Calculated properties

HISS gives Ge on Al's site next to a vacancy of O in α-Al2O3 [R-3c] (net spin 0 μB at charge +3 and 1 μB at charge +2, in a metastable form at charge +3) (remark: one charge is never the lowest (negative U); the pair isn't bound at some charges; such barriers missed their lab check, and real ones can be far lower) a classical hole capture barrier at charge +2 from the configuration coordinate diagram of 0.21 eV and an activation barrier for capture of a hole at charge +2, Marcus model of 0.17 eV.
HSE06 hybrid DFT gives Ge on Al's site next to a vacancy of N in wurtzite AlN [P63mc] (net spin 0 μB at charge +2 and 1 μB at charge +1) (remark: such values missed their lab check) a relaxation energy in charge state +2, from the equilibrium geometry of charge state +1 of 0.94 eV, a Huang–Rhys factor on the q = +2 potential energy surface, starting from the q = +1 structure of 28, an effective phonon energy at charge +2, +2/+1 configuration coordinate of 28 meV, a relaxation energy in charge state +1, from the equilibrium geometry of charge state +2 of 1.02 eV, a Huang–Rhys factor on the q = +1 potential energy surface, starting from the q = +2 structure of 26 and an effective phonon energy at charge +1, +2/+1 configuration coordinate of 34 meV.
r2SCAN ΔSCF on r2SCAN+rVV10 geometries gives a Zr atom (bonded to 4 N, and to 2 O of the surface) of intact adsorbed Zr(NEtMe)4 on bare (-111) surface of monoclinic ZrO2 (θ = 0.75 nm⁻²) (remark: not checked against measurements; less sure for a transition metal in a compound) a core-level Zr 3d5/2 binding-energy shift (relative to Zr bonded to 4 N in gaseous Zr(NEtMe)4) of 0.53 eV, an initial-state part of the Zr 3d5/2 shift (relative to Zr bonded to 4 N in gaseous Zr(NEtMe)4) of 1.43 eV and a final-state (screening) part of the Zr 3d5/2 shift (relative to Zr bonded to 4 N in gaseous Zr(NEtMe)4) of -0.90 eV.
ωB97M-V//ωB97X-D3(BJ) gives gaseous CrO2(OEt)2 (name: diethoxodioxochromium) (remark: the ion is at best metastable) a ΔE_relax (cation, neutral geometry → cation geometry) of -0.50 eV.
HSE06 hybrid DFT gives amorphous indium tin oxide (In:Sn = 9:1 in atomic ratio) with interstitial hydrogen (sample #2 (153 atoms), Fermi level at the CBM, relative to ½H2) (remark: a learned potential made the glass; the activation energy is too high, to judge by measurements on In-Ga-Zn oxides) a formation energy of the most stable site plus percolation barrier for migration, charge +1 of -0.56 eV.
r2SCAN with semicore states predicts that an O atom (bonded to 1 In, 2 Ga and 1 Zn at 1.95 to 2.21 Å) in amorphous In-Ga-Zn-O (In:Ga:Zn = 2:3:1) (defect-free, melt-quenched sample 8) (remark: such values missed their lab check; a learned potential made the glass) has a nuclear quadrupole coupling constant C_Q of ¹⁷O of -2.88 MHz.
RPBE//rev-vdW-DF2 gives *CH2CH → *C2H2 + *H on NiAl(100) (Al-terminated) an activation barrier relative to the adsorbed reactant of 0.61 eV.
harmonic transition-state theory on r2SCAN+rVV10//rev-vdW-DF2 predicts that the reaction Rh(Me-amd)(CO)2* → Rh(CH3NC(CH3)NCH2)(CO)2* + H* on Rh(111) precovered with 10.2 O per nm² (1.57 nm² cell, Me-amd: N,N'-dimethylacetamidinate) (remark: the same calculation in rev-vdW-DF2 missed its lab check on clean surfaces' barriers; the slab's lower magnetic state isn't used; may be too fast, as any rise to the separated fragments isn't counted) has a log10 kf(200 °C) in s⁻¹ of 3.7, a log10 kf(300 °C) in s⁻¹ of 5.6 and a log10 kf(400 °C) in s⁻¹ of 7.0.
r2SCAN meta-GGA gives a free-standing 0.66 nm diameter [2-1-10] nanowire of Ni2Al3 [P-3m1] (10 atoms per repeat, as Al6Ni4) a bond deficit of the ideal cut normalised to the bulk bond count (r_cut = 2.91 Å) of 34 % and a fraction of atoms with CN < CN_bulk in the ideal bulk-truncated structure of 90 %.
HSE06 hybrid DFT predicts that a defect pair of Sn replacing Hf and the O self-interstitial in baddeleyite-type HfO2 (spin-1/2 center with charge -1 and roughly C1 symmetry) (remark: this charge is never the stable one) has a total spin-up minus spin-down population of the Hf atoms of -0.04 electrons, a total spin-up minus spin-down population of the O atoms of 1.04 electrons and a total spin-up minus spin-down population of the Sn atoms of 0.00 electrons.
r2SCAN+rVV10 predicts that the reaction N-H* + N-Zr(NMe2)3* → (N)2Zr(NMe2)2* + HNMe2 (later ligand exchange; following N-H* + Zr(NMe2)4 → N-Zr(NMe2)3* + HNMe2; the grafted Zr is bonded to one NH and one NH2 of the surface) on (0001) face of β-Si3N4 bearing 6.0 NH2 and 6.0 NH per 100 Å² (computational cell spanning 1.50 nm^2) has a saddle-point distance R(H···N) of the bond formed in the reaction of 1.25 Å, a saddle-point distance R(Zr···N) of the bond formed in the reaction of 3.15 Å, a saddle-point distance R(N···H) of the bond broken in the reaction of 1.37 Å, a saddle-point distance R(Zr···N) of the bond broken in the reaction of 2.37 Å and a lower bound on the magnitude of the TS imaginary frequency of 945 cm-1.
r2SCAN+rVV10 gives Hf0.5Zr0.5O2 (Pca2₁) doped with Sn at 6.25% of the cation sublattice ((111) film, 0% biaxial strain, Hf15Zr15Sn2O64 SQS cell, homogeneous polarization switching via the tetragonal phase) (remark: not checked against measurements) a polarization reversal barrier of 58.7 meV per formula unit, an energy of the switched state relative to the initial state, with the dopant sites unchanged of 1.3 meV per formula unit, a Ps = ΔP/2 along the c axis of 52.2 μC/cm2 and an out-of-plane spontaneous polarization of 30.5 μC/cm2.
rev-vdW-DF2 gives an ordered monolayer of the carboxylic acid C5H10O2 (R-COOH → RCOO* + ½ H2, R = butyl) on clean Ti(0001) (packing density 3.85 molecules/nm², 2 per supercell) (remark: this kind of calculation missed its lab check; r2SCAN+rVV10's magnetism here may be an artefact; such tilts were far too large; a carboxylate has bent over, and binds through its carbon too; without spin, though the layer may be magnetic) an avg. tail tilt vs. surface normal of 48 deg.
r2SCAN+rVV10 gives a surface Ru atom (bonded to H and 9 Ru, and to C of the adsorbate; level with the adsorbate-free surface's top heavy atom; one of 2 alike) beside intact adsorbed Pt(MeCp)Me3 on clean Ru(0001) (θ = 0.99 nm⁻²) (remark: partly dissociated, with a bond stretched by over 18%; at best metastable, as a reacted form is lower) a r(Ru-H) of 1.97 Å, a Ru-Ru bond length (min) of 2.59 Å, an upper end of the Ru–Ru bond-length range of 2.77 Å and a Ru–C bond length to the adsorbate of 2.44 Å.
r2SCAN+rVV10 predicts that hexafluoroacetylacetone (enol) adsorbed on Ge(100)-(2×1), with one OH and one H on each dimer, and every OH on the same side of the row (coverage 0.78 per nm², intact) (remark: at best metastable, as a reacted form is lower in r2SCAN+rVV10) has a minimum H-bond length, surface O-H···O (H···acceptor distance) of 1.86 Å and a largest Δd(C-F) on adsorption of 0.014 Å.
PBEsol ΔSCF on r2SCAN+rVV10 geometries predicts that an Al atom (bonded to C, and to 3 Cu of the surface) of intact adsorbed AlMe on clean Cu(111) (θ = 1.14 nm⁻²) (remark: not checked against measurements) has a core-level Al 2p3/2 binding-energy shift (relative to Al bonded to C in gaseous AlMe, after adding the adsorbate-free surface's work function) of -3.15 eV.
r2SCAN on r2SCAN+rVV10 geometries gives the reaction Si-CH3 + H2S → Si-SH + CH4 of one molecule with one Si-CH3 bond in organosilicate glass (SiCOH) with CH3/Si = 1 (Si22C22O33H66 model) (at a typical Si–C linkage of 1.85 Å, target Si bonded to 3 O and 1 C, leaving C to 3 H and 1 Si, with Si–C–X angles of 110°, 111° and 112°) (remark: barely checked against measurements; the glass is a bond-switching model; probably about 0.2 eV too low, to judge by coupled cluster on molecules) an ETS (vs. free gas + empty glass) of 2.54 eV and an activation energy Ea from the lowest-energy pre-reaction state at the bond of 2.68 eV.
r2SCAN+rVV10 gives the band of the symmetric C-H stretch of CH3 bonded to C (mixed with the symmetric C-H stretch of CH2 bonded to two C; one mode per cell) at the reacting site before the step O-H* + O-Si(nPr)Cl2* → (O)2Si(nPr)Cl* + HCl (earlier: Si(nPr)Cl3 binds at O-H and loses Cl as HCl) on amorphous SiO2 with 4.1 OH per nm² (1.5 nm² cell) (remark: one small patch, and a learned potential made the glass) an average length of the bonds undergoing the stretching vibration of 1.093 Å, a Cartesian IFC between the bonded atoms in the bond direction of 29.8 eV/Å² and a participation of the named motion in the band of 74 %.
r2SCAN meta-GGA gives the B interstitial in cubic diamond (C) (M_tot = 1 μ_B at q = 0, M_tot = 0 μ_B at q = -1) (remark: the same atoms are lower as another defect; may be a broken-symmetry spin state; it has rearranged away from the named sites) a mass-weighted atomic displacement between the relaxed 0 and -1 charge states of 1.03 amu^½ Å and a largest single-atom relaxation between charge states 0 and -1 of 0.16 Å.
rev-vdW-DF2 predicts that the band of the antisymmetric Ru-C stretch of CH bonded to two C and Ru (mixed with the skeletal bend at CH bonded to two C and Ru; the higher in wavenumber of 2 such; 3 modes per cell) at the reacting site after the step Ru(EtCp)2 → C14H17Ru* + H* (Ru(EtCp)2 dissociates at a C-H bond of an ethyl's CH3) on bare Ir(111) (1.0 nm² cell) (remark: the product may have lower forms) has an average length of the bonds undergoing the stretching vibration of 2.187 Å.
r2SCAN meta-GGA predicts that F at the coincidence interface of Ru(0001) with bcc Ta(110) (replacing ruthenium 0.4 Å away from the interface, one solute atom every 0.76 nm², tantalum strained 0.2% and -1.8% to fit a 6:5 ratio of surface cells at 19.5° rotation) (remark: not checked against measurements; an idealized interface, with no sites tried inside the Ta; the solute relaxes over 1 Å off that site) has an impurity segregation energy with respect to the substitutional position in bulk Ru (negative = attractive) of -2.09 eV.
DFT (PBEsol) gives Ni substituting for W at the coincidence interface of tetragonal WSi2(110) with Ti-terminated TiN(111) (one solute atom per 0.71 nm², matched at 4:9 surface cells, rotated by 0.2°, TiN strained by 1.2% and 0.4%) (remark: not checked against measurements; an idealized interface, with no sites tried inside the TiN) a segregation energy at the most stable site, relative to a substitutional site in bulk WSi2 (negative = favorable segregation) of -2.21 eV.
rev-vdW-DF2 predicts that an ordered monolayer of the phosphonic acid C8H19O3P (R-PO(OH)2 → RPO3H* + H*, R = octyl, H* on a surface anion) on bare tetragonal SrTiO3(001), TiO2-ended (packing density 3.3 molecules/nm², 1 per supercell) has a number of gauche defects in the chains of 0 per cell, an average number of molecule–surface bonds of 2 per molecule and a mean molecule–substrate oxygen–titanium bond distance of 2.00 Å.
r2SCAN with semicore states predicts that a Ga atom (bonded to 4 O at 1.79 to 1.88 Å) in Ga2O3 in the amorphous phase (defect-free, melt-quenched sample 8) (remark: such values missed their lab check; a learned potential made the glass; the sign means little, as η is near 1) has a C_Q (e²qQ/h) of ⁷¹Ga of 14.0 MHz.